## Co1 Mn2 V3 (space group P4/mmm, No. 123), neutral Mn on the Co site (Mn_{Co}), 24-atom cell, from the pure elements
SOGGA results
remark: doubtful: it includes the strain energy of another functional's geometry
formation energy: -0.43 eV

## Ge2 Mg1 Sc2 (space group P4/mbm, No. 127), neutral Ge vacancy (VGe), 30-atom cell, from the pure elements
r²SCAN results
formation energy: 2.33 eV

## Cd3ZnSn2O8 (space group Pm), neutral Sn vacancy (site 2 of 2), 28-atom cell, from the pure elements
r2SCAN+D3(BJ) results
remark: doubtful: it includes the strain energy of another functional's geometry
formation energy: 11.61 eV

## Ti2NbSn (space group P4/mmm), neutral Ti-on-Sn antisite, 32-atom cell, from the pure elements
r²SCAN results
formation energy: 1.82 eV